Relaxed structures from a DFT study of these cases:
- tricarbonyl(trimethylenemethane)ruthenium adsorbed on a full inhibitor layer of 1-hexene (bound by BuCHCH2 → C6H11* + ½ H2; 4.4 per nm²) on bare Ru(0001)
- the reaction Ru(tmm)(CO)3 → Ru(tmm)(CO)2* + CO* (Ru(tmm)(CO)3 = tricarbonyl(trimethylenemethane)ruthenium) at a full inhibitor layer of 1-hexene (bound by BuCHCH2 → C6H11* + ½ H2; 4.4 per nm²) on bare Ru(0001)
- the reaction Ru(tmm)(CO)3 → C7H5O3Ru* + H* (by C-H scission; Ru(tmm)(CO)3 = tricarbonyl(trimethylenemethane)ruthenium) at a full inhibitor layer of 1-hexene (bound by BuCHCH2 → C6H11* + ½ H2; 4.4 per nm²) on bare Ru(0001)
- tricarbonyl(trimethylenemethane)ruthenium adsorbed on a full inhibitor layer of 1-hexene (bound by BuCHCH2 → C6H11* + ½ H2; 4.4 per nm²), less one molecule per cell, on bare Ru(0001)
- the reaction Ru(tmm)(CO)3 → C7H5O3Ru* + H* (by C-H scission; Ru(tmm)(CO)3 = tricarbonyl(trimethylenemethane)ruthenium) at a full inhibitor layer of 1-hexene (bound by BuCHCH2 → C6H11* + ½ H2; 4.4 per nm²), less one molecule per cell, on bare Ru(0001)
- the reaction Ru(tmm)(CO)3 → Ru(tmm)(CO)2* + CO* (Ru(tmm)(CO)3 = tricarbonyl(trimethylenemethane)ruthenium) at a full inhibitor layer of 1-hexene (bound by BuCHCH2 → C6H11* + ½ H2; 4.4 per nm²), less one molecule per cell, on bare Ru(0001)

They can include metastable forms and reference structures, such as a clean host or a free molecule. Learned potentials proposed many of the starting structures, and made any amorphous part.

A slab (C43H72O3Ru101), relaxed in r2SCAN+rVV10 with the first 50 atoms held:
219
Lattice="13.485 0 0 -6.7425 11.6784 0 0 0 27.5" pbc="T T F"
Ru 0 1.557 6
Ru 2.697 1.557 6
Ru 5.394 1.557 6
Ru 8.091 1.557 6
Ru 10.788 1.557 6
Ru -1.349 3.893 6
Ru 1.348 3.893 6
Ru 4.045 3.893 6
Ru 6.742 3.893 6
Ru 9.439 3.893 6
Ru -2.697 6.229 6
Ru 0 6.229 6
Ru 2.697 6.229 6
Ru 5.394 6.229 6
Ru 8.091 6.229 6
Ru -4.046 8.564 6
Ru -1.349 8.564 6
Ru 1.348 8.564 6
Ru 4.045 8.564 6
Ru 6.742 8.564 6
Ru -5.394 10.9 6
Ru -2.697 10.9 6
Ru 0 10.9 6
Ru 2.697 10.9 6
Ru 5.394 10.9 6
Ru 1.348 0.779 8.126
Ru 4.045 0.779 8.126
Ru 6.742 0.779 8.126
Ru 9.439 0.779 8.126
Ru 12.136 0.779 8.126
Ru 0 3.114 8.126
Ru 2.697 3.114 8.126
Ru 5.394 3.114 8.126
Ru 8.091 3.114 8.126
Ru 10.788 3.114 8.126
Ru -1.349 5.45 8.126
Ru 1.348 5.45 8.126
Ru 4.045 5.45 8.126
Ru 6.742 5.45 8.126
Ru 9.439 5.45 8.126
Ru -2.697 7.786 8.126
Ru 0 7.786 8.126
Ru 2.697 7.786 8.126
Ru 5.394 7.786 8.126
Ru 8.091 7.786 8.126
Ru -4.046 10.121 8.126
Ru -1.349 10.121 8.126
Ru 1.348 10.121 8.126
Ru 4.045 10.121 8.126
Ru 6.742 10.121 8.126
Ru 2.712 1.556 10.208
Ru 5.383 1.556 10.225
Ru 10.773 1.551 10.247
Ru -1.35 3.889 10.244
Ru 6.741 3.899 10.233
Ru -2.7 6.224 10.187
Ru 2.701 6.228 10.191
Ru -1.355 8.547 10.25
Ru -5.395 10.911 10.242
Ru -2.704 10.913 10.234
Ru 2.7 10.905 10.23
Ru -0.003 1.548 10.262
Ru 8.083 1.55 10.263
Ru 1.334 3.897 10.251
Ru 4.055 3.903 10.275
Ru 9.432 3.903 10.259
Ru 0.01 6.237 10.261
Ru 5.395 6.233 10.252
Ru 8.104 6.229 10.278
Ru 4.038 8.547 10.252
Ru -4.036 8.553 10.26
Ru 1.363 8.555 10.267
Ru 6.74 8.581 10.264
Ru 0.004 10.906 10.252
Ru 5.399 10.9 10.251
Ru 6.76 0.782 12.31
Ru 9.427 0.821 12.296
Ru 0.001 3.131 12.285
Ru 2.65 3.09 12.269
Ru 8.113 3.122 12.295
Ru 10.755 3.082 12.284
Ru -1.345 5.428 12.31
Ru 4.069 5.456 12.332
Ru 6.733 5.465 12.297
Ru 0.007 7.781 12.292
Ru 5.464 7.78 12.3
Ru 8.026 7.784 12.298
Ru -1.344 10.087 12.295
Ru 4.045 10.105 12.324
Ru 6.732 10.122 12.321
Ru 1.345 0.766 12.355
Ru 3.988 0.788 12.363
Ru 12.132 0.816 12.376
Ru 5.413 3.148 12.359
Ru 1.329 5.435 12.36
Ru 9.408 5.436 12.387
Ru -4.025 10.123 12.374
Ru 1.339 10.116 12.372
Ru -2.689 7.836 12.492
Ru 2.696 7.824 12.527
C 5.288 1.526 13.736
C 2.684 6.209 13.786
C -2.688 6.252 13.76
C 0.107 0.268 13.892
C -2.739 9.303 13.884
C 2.659 9.321 13.88
H 6.223 0.854 14.057
H -1.642 5.726 14.06
H 3.733 5.695 14.098
H -1.745 9.85 14.166
H 3.634 9.898 14.18
H 6.813 10.917 14.347
C 12.701 1.208 14.485
H -0.425 2.248 14.525
C 5.286 2.706 14.533
C 1.629 5.619 14.541
H 2.378 3.611 14.637
C 9.774 5.723 14.588
C -3.82 9.832 14.624
C 1.536 9.808 14.596
H 4.328 3.078 14.887
H 0.779 9.074 14.874
H -4.634 9.15 14.874
H 9.022 0.085 14.991
H 7.37 2.625 14.963
H 10.732 3.852 14.96
H 0.881 6.292 14.962
H 9.023 6.421 14.957
H -2.779 11.587 15.211
H 0.791 3.83 15.324
C 1.78 4.301 15.261
H 6.094 6.716 15.283
H 2.231 0.039 15.367
C 6.454 3.027 15.424
H 6.585 4.112 15.472
C 10.014 4.519 15.462
H 5.744 9.135 15.544
C -3.672 11.032 15.522
C 1.616 11.031 15.472
H 0.629 11.506 15.52
C 11.799 0.889 15.65
H 10.86 1.45 15.566
H 9.086 3.95 15.56
H 4.789 11.505 15.63
C 6.642 6.733 16.221
H -0.879 4.975 16.259
H -1.671 6.537 16.342
H 7.181 5.828 16.479
C 6.308 9.107 16.472
H 3.398 4.76 16.625
H 3.101 2.306 16.704
C 2.385 4.337 16.665
C 7.15 7.976 16.713
H 6.093 1.382 16.773
C 6.3 2.46 16.837
O 2.681 7.482 16.829
H -1.626 9.799 16.771
C 10.544 4.874 16.857
C -1.585 5.571 16.852
H -2.919 8.632 16.918
H 6.574 10.065 16.904
H 3.02 10.163 16.869
C 2.093 10.749 16.9
H -0.025 0.734 17.011
C 12.489 1.247 16.967
H -0.764 2.321 16.959
C -3.567 10.683 17.01
H 8.41 2.274 17.187
H 1.433 2.49 17.185
C 2.422 2.943 17.285
H 5.424 2.91 17.318
H 1.794 5.008 17.298
C 3.741 7.511 17.255
H 0.731 9.118 17.296
C -2.555 9.587 17.315
H 9.096 0.024 17.372
H 10.613 3.951 17.448
H 9.815 5.513 17.372
H -4.551 10.39 17.392
H -3.29 11.596 17.552
C 7.533 2.689 17.702
H 7.719 3.767 17.791
C 1.054 10.052 17.768
H 0.165 10.691 17.817
Ru 5.523 7.618 17.956
C 7.735 7.907 18.018
C 11.688 0.919 18.218
H 10.737 1.466 18.193
H -0.102 6.352 18.242
H 4.683 11.534 18.214
C -1.03 5.776 18.255
H 8.287 7.017 18.295
H 8.036 8.822 18.511
H -0.824 4.817 18.739
C 2.829 2.946 18.751
C -2.26 9.457 18.802
H 3.824 3.372 18.892
H -1.747 6.312 18.882
H 7.243 0.993 19.017
C 5.498 6.036 19.025
H -1.511 8.689 18.998
C 7.405 2.072 19.087
H 2.84 1.935 19.165
H 2.387 9.057 19.157
C 1.561 9.77 19.175
H -1.885 10.4 19.21
H 2.131 3.54 19.347
C 5.156 8.844 19.377
H -3.162 9.195 19.362
H -0.098 0.701 19.545
C 12.449 1.26 19.491
H -0.786 2.324 19.525
H 6.558 2.501 19.628
H 8.303 2.236 19.687
O 5.556 5.084 19.658
H 1.929 10.683 19.651
H 0.777 9.354 19.81
O 5.009 9.591 20.232
H 11.869 1.02 20.384

A slab (C36H66Ru100), relaxed in r2SCAN+rVV10 with the first 50 atoms held:
202
Lattice="13.485 0 0 -6.7425 11.6784 0 0 0 27.5" pbc="T T F"
Ru 0 1.557 6
Ru 2.697 1.557 6
Ru 5.394 1.557 6
Ru 8.091 1.557 6
Ru 10.788 1.557 6
Ru -1.349 3.893 6
Ru 1.348 3.893 6
Ru 4.045 3.893 6
Ru 6.742 3.893 6
Ru 9.439 3.893 6
Ru -2.697 6.229 6
Ru 0 6.229 6
Ru 2.697 6.229 6
Ru 5.394 6.229 6
Ru 8.091 6.229 6
Ru -4.046 8.564 6
Ru -1.349 8.564 6
Ru 1.348 8.564 6
Ru 4.045 8.564 6
Ru 6.742 8.564 6
Ru -5.394 10.9 6
Ru -2.697 10.9 6
Ru 0 10.9 6
Ru 2.697 10.9 6
Ru 5.394 10.9 6
Ru 1.348 0.779 8.126
Ru 4.045 0.779 8.126
Ru 6.742 0.779 8.126
Ru 9.439 0.779 8.126
Ru 12.136 0.779 8.126
Ru 0 3.114 8.126
Ru 2.697 3.114 8.126
Ru 5.394 3.114 8.126
Ru 8.091 3.114 8.126
Ru 10.788 3.114 8.126
Ru -1.349 5.45 8.126
Ru 1.348 5.45 8.126
Ru 4.045 5.45 8.126
Ru 6.742 5.45 8.126
Ru 9.439 5.45 8.126
Ru -2.697 7.786 8.126
Ru 0 7.786 8.126
Ru 2.697 7.786 8.126
Ru 5.394 7.786 8.126
Ru 8.091 7.786 8.126
Ru -4.046 10.121 8.126
Ru -1.349 10.121 8.126
Ru 1.348 10.121 8.126
Ru 4.045 10.121 8.126
Ru 6.742 10.121 8.126
Ru 2.712 1.556 10.207
Ru 5.383 1.556 10.226
Ru 10.774 1.551 10.247
Ru -1.349 3.89 10.246
Ru 6.741 3.899 10.233
Ru -2.7 6.224 10.188
Ru 2.699 6.224 10.189
Ru -1.354 8.548 10.249
Ru 4.041 8.55 10.247
Ru -5.394 10.91 10.243
Ru -2.703 10.913 10.236
Ru 2.7 10.908 10.231
Ru 5.4 10.901 10.249
Ru -0.003 1.548 10.262
Ru 8.082 1.549 10.266
Ru 1.334 3.894 10.254
Ru 4.054 3.901 10.275
Ru 9.432 3.901 10.259
Ru 0.011 6.233 10.265
Ru 5.393 6.231 10.255
Ru 8.104 6.229 10.278
Ru -4.035 8.554 10.261
Ru 1.361 8.559 10.264
Ru 6.741 8.581 10.264
Ru 0.003 10.909 10.255
Ru 6.762 0.784 12.323
Ru 9.428 0.821 12.298
Ru 0.006 3.128 12.292
Ru 2.652 3.089 12.271
Ru 8.113 3.121 12.297
Ru 10.754 3.081 12.284
Ru -1.351 5.429 12.314
Ru 4.061 5.456 12.332
Ru 6.729 5.464 12.298
Ru 0.005 7.783 12.289
Ru 5.466 7.779 12.298
Ru 8.028 7.783 12.296
Ru -1.345 10.089 12.295
Ru 4.049 10.109 12.319
Ru 6.731 10.121 12.317
Ru 1.351 0.761 12.357
Ru 3.984 0.787 12.367
Ru 12.136 0.821 12.376
Ru 5.41 3.151 12.363
Ru 1.326 5.434 12.369
Ru 9.403 5.432 12.386
Ru -4.026 10.119 12.378
Ru 1.338 10.122 12.373
Ru -2.687 7.837 12.489
Ru 2.703 7.832 12.482
C 5.283 1.53 13.738
C -2.712 6.257 13.762
C 2.674 6.253 13.772
C 0.111 0.285 13.899
C -2.733 9.3 13.892
C 2.664 9.294 13.863
H 6.225 0.868 14.074
H -1.674 5.729 14.069
H 3.701 5.733 14.107
H -1.757 9.863 14.182
H 3.624 9.863 14.194
H 6.787 10.95 14.379
C 12.733 1.268 14.464
H -0.355 2.299 14.487
C 5.251 2.715 14.532
C 1.593 5.744 14.546
C 9.742 5.737 14.588
C 1.525 9.716 14.587
C -3.829 9.775 14.641
H 0.769 8.955 14.789
H 4.277 3.058 14.878
H 2.311 3.753 14.871
H 8.981 6.435 14.937
H 0.855 6.467 14.9
H -4.628 9.064 14.854
H 7.333 2.722 14.971
H 10.744 3.908 15.041
H 2.179 11.657 15.2
H -2.919 11.595 15.293
C 1.736 4.52 15.413
H -4.659 11.569 15.429
H 10.849 1.523 15.461
C 6.394 3.02 15.462
C 9.999 4.571 15.508
C 11.803 1.005 15.62
H 9.087 3.979 15.623
H 0.747 4.076 15.577
H 6.464 4.099 15.642
C 1.603 10.817 15.609
C -3.765 10.955 15.572
H 4.83 11.612 15.662
H 0.597 11.2 15.814
H -0.937 5.232 16.273
H -1.837 6.732 16.294
H 6.009 1.216 16.565
H 3.419 5.17 16.589
H 3.27 9.998 16.705
C 6.257 2.262 16.785
C 2.401 4.796 16.761
C -1.679 5.8 16.848
C 12.42 1.475 16.938
H -0.863 2.553 16.866
C 10.502 5.011 16.891
H 1.447 8.327 16.91
H -2.15 9.029 16.874
C 2.244 10.327 16.914
H 8.353 1.91 17.047
C -3.662 10.56 17.049
H -0.088 0.993 17.076
H 2.941 2.744 17.099
H -1.522 10.643 17.153
H 1.862 5.601 17.278
H -4.473 9.864 17.298
H 5.407 2.659 17.353
H 9.729 5.615 17.384
C -2.323 9.951 17.442
H 10.636 4.117 17.514
C 7.516 2.3 17.64
C 2.447 3.557 17.647
C 1.483 9.19 17.585
H 2.325 11.17 17.609
H 0.444 9.499 17.742
H -3.834 11.458 17.656
H 1.423 3.214 17.836
H 7.77 3.341 17.877
H 10.548 1.647 17.976
C 11.539 1.212 18.152
C -1.124 6.113 18.23
H -0.238 6.749 18.167
H 11.382 0.133 18.257
H 7.133 0.447 18.696
H 4.186 4.141 18.805
H -0.843 5.198 18.758
H -1.863 6.635 18.842
H 3.137 8.438 18.764
C 7.37 1.492 18.922
C 2.108 8.776 18.909
C -2.239 9.667 18.937
C 3.159 3.804 18.969
H -3.01 8.953 19.239
H -1.272 9.248 19.222
C 12.13 1.778 19.435
H -1.225 2.861 19.36
H 1.556 7.96 19.381
H 8.285 1.505 19.518
H 6.56 1.884 19.542
H 2.651 4.579 19.548
H -2.392 10.582 19.515
H -0.373 1.344 19.639
H 3.198 2.9 19.581
H 2.129 9.614 19.612
H 11.491 1.579 20.297

A slab (C43H72O3Ru101), relaxed in r2SCAN+rVV10 with the first 50 atoms held:
219
Lattice="13.485 0 0 -6.7425 11.6784 0 0 0 27.5" pbc="T T F"
Ru 0 1.557 6
Ru 2.697 1.557 6
Ru 5.394 1.557 6
Ru 8.091 1.557 6
Ru 10.788 1.557 6
Ru -1.349 3.893 6
Ru 1.348 3.893 6
Ru 4.045 3.893 6
Ru 6.742 3.893 6
Ru 9.439 3.893 6
Ru -2.697 6.229 6
Ru 0 6.229 6
Ru 2.697 6.229 6
Ru 5.394 6.229 6
Ru 8.091 6.229 6
Ru -4.046 8.564 6
Ru -1.349 8.564 6
Ru 1.348 8.564 6
Ru 4.045 8.564 6
Ru 6.742 8.564 6
Ru -5.394 10.9 6
Ru -2.697 10.9 6
Ru 0 10.9 6
Ru 2.697 10.9 6
Ru 5.394 10.9 6
Ru 1.348 0.779 8.126
Ru 4.045 0.779 8.126
Ru 6.742 0.779 8.126
Ru 9.439 0.779 8.126
Ru 12.136 0.779 8.126
Ru 0 3.114 8.126
Ru 2.697 3.114 8.126
Ru 5.394 3.114 8.126
Ru 8.091 3.114 8.126
Ru 10.788 3.114 8.126
Ru -1.349 5.45 8.126
Ru 1.348 5.45 8.126
Ru 4.045 5.45 8.126
Ru 6.742 5.45 8.126
Ru 9.439 5.45 8.126
Ru -2.697 7.786 8.126
Ru 0 7.786 8.126
Ru 2.697 7.786 8.126
Ru 5.394 7.786 8.126
Ru 8.091 7.786 8.126
Ru -4.046 10.121 8.126
Ru -1.349 10.121 8.126
Ru 1.348 10.121 8.126
Ru 4.045 10.121 8.126
Ru 6.742 10.121 8.126
Ru 2.721 1.552 10.239
Ru 5.387 1.592 10.247
Ru 10.778 1.55 10.238
Ru -1.338 3.863 10.23
Ru 1.343 3.888 10.235
Ru 6.731 3.905 10.243
Ru 9.444 3.902 10.241
Ru -2.699 6.225 10.167
Ru 0.015 6.236 10.223
Ru 2.697 6.24 10.209
Ru 5.382 6.22 10.22
Ru -5.383 10.913 10.241
Ru -2.703 10.915 10.249
Ru 2.699 10.915 10.23
Ru 5.398 10.899 10.248
Ru 0.002 1.547 10.254
Ru 8.084 1.547 10.259
Ru 4.06 3.905 10.259
Ru 8.106 6.239 10.275
Ru 4.065 8.537 10.256
Ru 6.715 8.548 10.291
Ru -4.03 8.569 10.271
Ru -1.359 8.573 10.252
Ru 1.37 8.573 10.262
Ru -0.016 10.916 10.253
Ru -1.33 5.398 12.228
Ru 1.332 0.745 12.328
Ru 6.738 0.777 12.313
Ru 9.457 0.797 12.28
Ru 0.004 3.142 12.272
Ru 2.621 3.116 12.303
Ru 8.157 3.089 12.299
Ru 10.788 3.078 12.266
Ru 9.461 5.433 12.341
Ru 1.286 5.49 12.346
Ru 4.013 5.51 12.34
Ru 6.787 5.477 12.347
Ru -0.006 7.779 12.269
Ru 8.073 7.802 12.306
Ru -1.365 10.104 12.29
Ru 4.019 10.134 12.288
Ru 6.743 10.135 12.284
Ru 1.316 10.171 12.348
Ru 4.011 0.746 12.399
Ru 12.133 0.82 12.397
Ru -2.645 7.797 12.439
Ru -4.034 10.057 12.413
Ru 5.441 7.734 12.518
Ru 2.664 7.869 12.5
Ru 5.365 3.17 12.613
C -2.599 6.192 13.715
C 5.359 1.542 13.841
C 2.596 9.387 13.847
C 0.145 0.22 13.863
C 6.924 4.001 13.874
C 3.822 4.104 13.898
H -1.55 5.669 13.96
C 2.106 6.596 13.985
C -2.934 9.089 13.95
H 6.414 1.118 14.133
H 3.552 9.981 14.133
H 0.071 7.335 14.208
H 6.827 10.837 14.24
C 0.767 6.452 14.345
H 8.66 8.162 14.346
O 7.837 3.323 14.399
O 2.803 3.566 14.399
C -4.268 9.126 14.438
H -2.155 9.609 14.534
C 12.765 1.072 14.583
C 9.962 5.552 14.563
H 2.83 6.076 14.591
C 5.657 8.241 14.632
C 1.497 9.892 14.581
H -0.435 2.126 14.671
Ru 5.427 5.081 14.721
H 6.6 8.776 14.734
C 4.414 1.144 14.787
H 10.073 3.403 14.808
H 0.697 9.196 14.83
H 3.515 1.741 14.885
H 4.844 8.92 14.875
H 9.176 6.156 14.987
H 0.127 4.562 15.151
H 7.644 0.144 15.318
C 10.313 4.318 15.371
H 7.724 6.667 15.406
H 2.615 11.51 15.398
H -2.09 4.285 15.544
C 0.294 5.584 15.508
C 1.634 11.043 15.541
C 5.646 7.115 15.581
H 5.01 11.174 15.591
C 11.974 0.558 15.75
C -4.623 9.851 15.706
H -4.116 10.814 15.68
H 11.015 1.078 15.822
H -5.692 10.076 15.753
H -0.678 5.956 15.857
C 6.813 6.381 15.902
H 3.528 7.078 15.917
H -1.978 10.963 15.879
C 4.784 0.369 16.027
C 5.539 3.985 16.211
C 4.465 6.6 16.161
H 5.826 0.608 16.274
H -2.802 7.652 16.253
H 2.228 5.164 16.352
H 8.507 4.432 16.514
C 9.571 4.279 16.704
C 1.251 5.515 16.694
H 2.125 8.576 16.735
H 9.352 2.159 16.833
H -2.108 9.156 16.818
H 0.294 0.43 16.935
H 6.933 5.983 16.903
C -2.885 8.414 17.036
C -4.267 9.061 16.982
C 1.459 10.592 16.995
H 2.892 0.373 17.093
C 12.736 0.746 17.068
O 5.707 3.312 17.131
H 1.396 6.514 17.122
H 8.465 8.277 17.132
H 3.407 9.692 17.127
C 3.914 0.745 17.227
H 4.514 6.16 17.151
H 0.414 10.296 17.157
H -0.714 1.815 17.297
H 3.825 1.833 17.277
H 0.632 3.565 17.316
H 9.91 5.116 17.329
H 5.642 9.698 17.282
C 2.371 9.433 17.37
C 9.744 2.97 17.458
H 10.811 2.767 17.605
H 1.64 11.447 17.659
C 0.751 4.557 17.767
H -4.372 9.744 17.835
H -0.245 4.864 18.11
H 11.019 0.042 18.162
C 5.805 10.186 18.248
C 5.37 11.647 18.229
H -1.636 7.285 18.414
C -2.605 7.79 18.397
C 4.476 0.23 18.544
H 6.871 10.11 18.473
H -2.11 10.825 18.478
H 2.695 4.131 18.62
H 5.467 0.671 18.703
H 7.958 3.134 18.673
H -3.37 7.053 18.657
C 9.03 2.969 18.803
C 2.262 9.031 18.832
C 1.707 4.468 18.948
H 5.263 9.61 19.001
H 2.902 8.176 19.06
H 1.234 8.757 19.086
H 12.39 0.437 19.179
H -2.602 8.548 19.185
H 9.161 2.02 19.327
H 1.832 5.443 19.426
H 9.415 3.761 19.451
H 2.555 9.854 19.49
H 2.584 0.094 19.593
C 3.569 0.552 19.723
H 1.351 3.768 19.706
H 3.42 1.63 19.814
H 3.984 0.189 20.665

A slab (C43H72O3Ru101), relaxed in r2SCAN+rVV10 with the first 50 atoms held:
219
Lattice="13.485 0 0 -6.7425 11.6784 0 0 0 27.5" pbc="T T F"
Ru 0 1.557 6
Ru 2.697 1.557 6
Ru 5.394 1.557 6
Ru 8.091 1.557 6
Ru 10.788 1.557 6
Ru -1.349 3.893 6
Ru 1.348 3.893 6
Ru 4.045 3.893 6
Ru 6.742 3.893 6
Ru 9.439 3.893 6
Ru -2.697 6.229 6
Ru 0 6.229 6
Ru 2.697 6.229 6
Ru 5.394 6.229 6
Ru 8.091 6.229 6
Ru -4.046 8.564 6
Ru -1.349 8.564 6
Ru 1.348 8.564 6
Ru 4.045 8.564 6
Ru 6.742 8.564 6
Ru -5.394 10.9 6
Ru -2.697 10.9 6
Ru 0 10.9 6
Ru 2.697 10.9 6
Ru 5.394 10.9 6
Ru 1.348 0.779 8.126
Ru 4.045 0.779 8.126
Ru 6.742 0.779 8.126
Ru 9.439 0.779 8.126
Ru 12.136 0.779 8.126
Ru 0 3.114 8.126
Ru 2.697 3.114 8.126
Ru 5.394 3.114 8.126
Ru 8.091 3.114 8.126
Ru 10.788 3.114 8.126
Ru -1.349 5.45 8.126
Ru 1.348 5.45 8.126
Ru 4.045 5.45 8.126
Ru 6.742 5.45 8.126
Ru 9.439 5.45 8.126
Ru -2.697 7.786 8.126
Ru 0 7.786 8.126
Ru 2.697 7.786 8.126
Ru 5.394 7.786 8.126
Ru 8.091 7.786 8.126
Ru -4.046 10.121 8.126
Ru -1.349 10.121 8.126
Ru 1.348 10.121 8.126
Ru 4.045 10.121 8.126
Ru 6.742 10.121 8.126
Ru 2.723 1.54 10.232
Ru 10.78 1.546 10.24
Ru 5.394 1.576 10.231
Ru 8.083 1.554 10.248
Ru -1.341 3.876 10.232
Ru 1.337 3.892 10.247
Ru 4.047 3.907 10.229
Ru 6.744 3.918 10.24
Ru 9.429 3.91 10.248
Ru -2.698 6.221 10.179
Ru 0.02 6.227 10.245
Ru 2.697 6.232 10.207
Ru 4.05 8.546 10.245
Ru 6.738 8.557 10.234
Ru -5.383 10.913 10.244
Ru -2.701 10.904 10.247
Ru 2.696 10.913 10.227
Ru 5.399 10.909 10.238
Ru -0.001 1.541 10.253
Ru 5.374 6.209 10.252
Ru 8.086 6.212 10.292
Ru -4.024 8.56 10.261
Ru -1.348 8.557 10.264
Ru 1.37 8.567 10.267
Ru -0.006 10.91 10.263
Ru 6.741 10.105 12.249
Ru 1.352 0.757 12.33
Ru 6.755 0.777 12.311
Ru 9.434 0.837 12.284
Ru -0.009 3.124 12.29
Ru 2.601 3.078 12.293
Ru 8.156 3.1 12.336
Ru 10.747 3.08 12.264
Ru -1.343 5.415 12.263
Ru 0.012 7.769 12.293
Ru 8.061 7.773 12.271
Ru -1.357 10.096 12.299
Ru 4.021 10.169 12.268
Ru 4.017 0.723 12.383
Ru 12.152 0.838 12.414
Ru 9.436 5.445 12.38
Ru 1.299 5.472 12.379
Ru 4.01 5.483 12.385
Ru -2.646 7.811 12.442
Ru 5.452 7.856 12.417
Ru -4.047 10.065 12.404
Ru 1.328 10.157 12.368
Ru 5.388 3.097 12.505
Ru 6.702 5.516 12.458
Ru 2.703 7.89 12.513
C 3.932 3.889 13.64
C -2.627 6.23 13.738
C 5.391 1.532 13.819
C 6.862 3.902 13.77
C 2.348 6.522 13.941
C -2.831 9.171 13.923
C 2.601 9.389 13.882
C 0.219 0.609 13.975
H -1.598 5.688 14.015
H 6.466 1.134 14.107
H 3.551 9.977 14.141
H -0.298 2.713 14.298
C 0.983 6.327 14.342
H 0.324 7.245 14.299
C 5.962 8.964 14.32
H 7.005 9.33 14.267
C -0.669 1.648 14.356
H -2.004 9.737 14.414
O 3.136 3.573 14.531
H -4.696 8.326 14.467
C -4.112 9.258 14.52
H 5.318 9.821 14.508
C 9.86 5.706 14.587
H -6.526 11.417 14.633
Ru 4.734 6.404 14.724
C 1.55 9.895 14.668
C 4.509 1.126 14.806
H 2.952 6.066 14.822
H 3.575 1.662 14.913
O 7.088 3.792 14.946
H 7.481 6.75 14.872
H 0.72 9.239 14.924
H 9.544 3.622 15.003
H 9.144 6.411 14.989
H 7.92 0.264 15.187
C 5.841 8.031 15.45
H -2.362 4.223 15.48
C 10.055 4.483 15.451
H 1.201 4.561 15.511
H -0.429 5.219 15.538
H 2.791 11.405 15.534
H 11.687 0.368 15.585
C 11.983 1.424 15.599
H 11.055 2 15.582
C 0.631 5.495 15.556
C 6.67 6.883 15.57
C 1.74 11.088 15.577
H -3.872 10.972 15.743
C -4.423 10.036 15.764
H -5.482 10.31 15.791
C 4.979 0.415 16.045
H 3.883 8.728 16.035
H -1.837 11.003 15.979
C 4.727 5.169 16.086
H 6.043 0.632 16.169
C 4.641 7.978 16.219
H -2.739 7.737 16.366
H 6.805 6.415 16.538
H 0.346 1.478 16.717
H 8.463 5.005 16.771
C -0.712 1.716 16.883
C 9.503 4.676 16.859
C 0.935 6.218 16.869
H 1.994 6.505 16.885
H 0.359 7.153 16.919
H -1.974 9.218 16.894
O 4.773 4.463 16.998
C -4.137 9.233 17.049
H 0.282 10.498 17.049
C 1.319 10.853 17.028
H 9.067 2.598 17.122
H -0.752 2.789 17.094
C -2.788 8.522 17.129
H 5.702 10.632 17.121
H 3.162 0.676 17.19
H 4.669 7.585 17.23
H 8.558 8.482 17.176
C 4.23 0.914 17.281
H 4.292 2.006 17.309
H 10.052 5.475 17.371
H 2.133 8.889 17.353
H 8.057 0.143 17.544
C 9.538 3.406 17.695
C 2.181 9.879 17.816
H 3.23 10.195 17.768
H 10.578 3.107 17.86
H -4.233 9.917 17.902
H 1.152 4.396 17.977
C 6.003 11.138 18.044
H 11.172 0.936 18.106
C 12.268 0.907 18.081
H -0.442 5.118 18.102
C 0.63 5.354 18.086
H -6.392 11.091 18.101
H -1.632 7.339 18.544
C -2.553 7.925 18.51
H -1.955 10.923 18.525
C 4.767 0.339 18.585
H 5.808 0.655 18.717
H -3.377 7.266 18.798
H 7.776 3.817 18.883
H 5.6 10.558 18.877
H 12.609 1.375 19.01
C 8.829 3.565 19.033
H -2.482 8.707 19.271
H 0.687 9.479 19.333
C 1.734 9.787 19.269
C 1.039 6.015 19.394
H 2.113 6.216 19.404
H 0.525 6.968 19.534
H 8.874 2.649 19.626
H 9.283 4.366 19.624
H 2.906 0.429 19.692
C 3.939 0.774 19.787
H 2.329 9.067 19.833
H 1.82 10.758 19.764
H 3.916 1.864 19.867
H 0.81 5.383 20.254
H 4.34 0.377 20.721
